Simulation summary

Ni₂PtSi₃ (No. 123)
functional: BEEF-vdW
formation energy: -0.21 eV per atom

HgCu₂SiSe₄ (No. 121)
functional: BEEF-vdW
formation energy: -0.25 eV per atom

RuCrZrV (No. 99)
functional: PBEsol
formation energy: -0.15 eV per atom

AlIn2BNP3 (Cm)
functional: LDA
remark: doubtful: it includes the strain energy of another functional's geometry
formation energy: -0.20 eV per atom

Al₅Ir₄W (No. 123)
functional: HSE06
formation energy: -0.88 eV per atom

ZnHg₂Be₃Se₆ (No. 156)
functional: PBEsol
formation energy: -0.47 eV per atom

SnCu₂BaS₂Se₂ (No. 5)
functional: PBEsol
formation energy: -0.75 eV per atom

In₂Ga₂As₂PSb (No. 3)
functional: LDA
remark: doubtful: it includes the strain energy of another functional's geometry
formation energy: -0.18 eV per atom

Ru4Al3Sn (Im-3m)
functional: rMS-RPBEl
remark: doubtful: it includes the strain energy of another functional's geometry
formation energy: -0.56 eV per atom

SnB₂TiO₆ (No. 148)
functional: PBEsol
formation energy: -2.39 eV per atom

GaBAsSb (No. 25)
functional: PET-MAD-S 1.6 (machine-learned potential)
formation energy: 0.08 eV per atom

L12-ordered CoNi₃
functional: PBEsol
formation energy: 0.01 eV per atom